First-principles data

crystal, space group, case, theory, total magnetization of the cell [μB], maximum site-projected spin moment [μB]
WMo3Se2Te6, "Pmm2, no. 25", "Fe substitutional on Mo (FeMo) (next to 6 Te), 1/6 substitution", rev-vdW-DF2, 2, 1.840